Crystal & Symmetry & System & Functional & Remark & Result \\
\hline
tetragonal β-bismuth trioxide & - & - & PW91 & doubtful: it includes the strain energy of another functional's geometry & energy per atom referenced to the P21/c structure 20.77 meV atom⁻¹ \\
ScYO$_3$ & R32 & - & LDA & - & theoretical minimum direct energy gap 4.277 eV \\
Sn$_2$Si$_4$C$_5$Ge & P3m1 & - & r2SCAN & - & density of states N(E) averaged over approximately E$_F$ ± 0.4 eV 0.146 states/eV per atom \\
Cu$_6$GaBi & P$\bar{6}$m2 & +0.5% equibiaxial strain in (0001) & PBE & doubtful & elastic strain energy 0.010 meV atom⁻¹ \\